Y$_{8}$C$_{3}$NS$_{4}$ (R$\bar{3}$m, No. 166) | r²SCAN | reflectivity at 450 nm: 27 % | reflectivity at 550 nm: 28 % | reflectivity at 633 nm: 28 % | reflectivity at 650 nm: 28 %
V$_{4}$Ru$_{5}$Ge (P4/mmm, No. 123) | r²SCAN | reflectivity at 450 nm: 62 % | reflectivity at 550 nm: 59 % | reflectivity at 633 nm: 58 % | reflectivity at 650 nm: 58 %
Ca$_{3}$Ni (Cmcm, No. 63) | r2SCAN+rVV10 | reflectivity at 450 nm: 59 % | reflectivity at 550 nm: 66 % | reflectivity at 633 nm: 67 % | reflectivity at 650 nm: 66 %
Mg$_{6}$PdAu (I4/mmm, No. 139) | r²SCAN | reflectivity at 450 nm: 77 % | reflectivity at 550 nm: 78 % | reflectivity at 633 nm: 79 % | reflectivity at 650 nm: 79 %
BaAg6In12 (R-3m) | r²SCAN | reflectivity at 450 nm: 79 % | reflectivity at 550 nm: 81 % | reflectivity at 633 nm: 83 % | reflectivity at 650 nm: 83 %
Sc$_{4}$Pd$_{2}$CuAu (R$\bar{3}$m, No. 166) | r²SCAN | reflectivity at 450 nm: 24 % | reflectivity at 550 nm: 37 % | reflectivity at 633 nm: 57 % | reflectivity at 650 nm: 60 %
La$_{4}$CoRu$_{3}$Si$_{4}$ (P$\bar{4}$m2, No. 115) | r²SCAN | reflectivity at 450 nm: 41 % | reflectivity at 550 nm: 47 % | reflectivity at 633 nm: 46 % | reflectivity at 650 nm: 45 %
La$_{2}$Ni$_{3}$P (Fmmm, No. 69) | r²SCAN | reflectivity at 450 nm: 53 % | reflectivity at 550 nm: 56 % | reflectivity at 633 nm: 60 % | reflectivity at 650 nm: 60 %
Mg$_{5}$Zn$_{6}$ (Cmmm, No. 65) | r²SCAN | reflectivity at 450 nm: 83 % | reflectivity at 550 nm: 81 % | reflectivity at 633 nm: 77 % | reflectivity at 650 nm: 77 %
Sc2NiSn2 (C2/m) | r²SCAN | reflectivity at 450 nm: 46 % | reflectivity at 550 nm: 45 % | reflectivity at 633 nm: 48 % | reflectivity at 650 nm: 49 %
CaPtSi (Pnma, No. 62) | r²SCAN | reflectivity at 450 nm: 34 % | reflectivity at 550 nm: 51 % | reflectivity at 633 nm: 58 % | reflectivity at 650 nm: 60 %
Y$_{6}$GaAl$_{5}$ (Cmmm, No. 65) | r²SCAN | reflectivity at 450 nm: 60 % | reflectivity at 550 nm: 62 % | reflectivity at 633 nm: 62 % | reflectivity at 650 nm: 62 %
Hf$_{6}$VAs$_{2}$ (P$\bar{6}$2m, No. 189) | r²SCAN | reflectivity at 450 nm: 50 % | reflectivity at 550 nm: 51 % | reflectivity at 633 nm: 55 % | reflectivity at 650 nm: 56 %
Ba2PtAg3In4 (P-4m2) | r²SCAN | reflectivity at 450 nm: 54 % | reflectivity at 550 nm: 65 % | reflectivity at 633 nm: 68 % | reflectivity at 650 nm: 69 %
Mg$_{2}$Cu$_{2}$Al (Immm, No. 71) | r²SCAN | reflectivity at 450 nm: 71 % | reflectivity at 550 nm: 60 % | reflectivity at 633 nm: 65 % | reflectivity at 650 nm: 66 %
Y$_{3}$S$_{2}$ (R$\bar{3}$m, No. 166) | r²SCAN | reflectivity at 450 nm: 37 % | reflectivity at 550 nm: 52 % | reflectivity at 633 nm: 55 % | reflectivity at 650 nm: 55 %
SrSnSe$_{2}$F (P4/nmm, No. 129) | r²SCAN | reflectivity at 450 nm: 31 % | reflectivity at 550 nm: 21 % | reflectivity at 633 nm: 16 % | reflectivity at 650 nm: 19 %
MgAgGa3 (P21/m) | r²SCAN | reflectivity at 450 nm: 76 % | reflectivity at 550 nm: 74 % | reflectivity at 633 nm: 75 % | reflectivity at 650 nm: 75 %
Pd$_{3}$Au$_{2}$Bi (P$\bar{3}$m1, No. 164) | r²SCAN | reflectivity at 450 nm: 54 % | reflectivity at 550 nm: 56 % | reflectivity at 633 nm: 53 % | reflectivity at 650 nm: 53 %
Sc3Ni2Ga9 (Immm) | r²SCAN | reflectivity at 450 nm: 54 % | reflectivity at 550 nm: 56 % | reflectivity at 633 nm: 57 % | reflectivity at 650 nm: 56 %
Y$_{3}$Pd$_{2}$Al$_{7}$ (R$\bar{3}$m, No. 166) | r²SCAN | reflectivity at 450 nm: 52 % | reflectivity at 550 nm: 51 % | reflectivity at 633 nm: 49 % | reflectivity at 650 nm: 48 %
HfZn$_{12}$ (I4/mmm, No. 139) | r²SCAN | reflectivity at 450 nm: 65 % | reflectivity at 550 nm: 60 % | reflectivity at 633 nm: 58 % | reflectivity at 650 nm: 58 %
Sc4IrAg (F-43m) | r²SCAN | reflectivity at 450 nm: 51 % | reflectivity at 550 nm: 60 % | reflectivity at 633 nm: 58 % | reflectivity at 650 nm: 57 %
V$_{2}$Ru$_{2}$Ge (R$\bar{3}$m, No. 166) | r²SCAN | reflectivity at 450 nm: 63 % | reflectivity at 550 nm: 58 % | reflectivity at 633 nm: 56 % | reflectivity at 650 nm: 56 %